Computed values

Crystal & Space group & System & Method & Remark & Computed energy band gap [eV] \\
\hline
SnGeSiN4 & Pm & - & HSE06@PBE & - & 2.8 \\
SrAl4 & I4/mmm & +1.6% biaxial strain in the (100) plane & r2SCAN & - & 0.0 \\
GST124 & - & two-dimensional crystal & HSE06@PBE & doubtful: the step to a band edge, which was taken from another method's bands, may not hold here & 1.1 \\
TiSi$_{3}$O$_{8}$ & C2/m & lattice fixed to that of GeSi$_{3}$O$_{8}$ & r2SCAN & - & 2.3 \\